Simulation summary

Fe₅V₃O₁₂ [P2₁]; r2SCAN+U; calculated density: 4.86 g cm⁻³
ReMnB [Pnma]; DFT-r2SCAN; calculated density: 13.36 g cm⁻³; cohesive energy: 5.91 eV per atom; DOS(E_F): 0.49 per eV per atom
CrV₇O₈ [C2/m]; r2SCAN+U; calculated density: 5.52 g cm⁻³; energy above the lowest-energy combination of other phases: 66 meV/atom
(CO₂)(BrCl) [P2₁]; r2SCAN+rVV10; calculated density: 2.53 g cm⁻³; energy above the lowest-energy combination of other phases: 48 meV/atom; cohesive energy: 4.08 eV per atom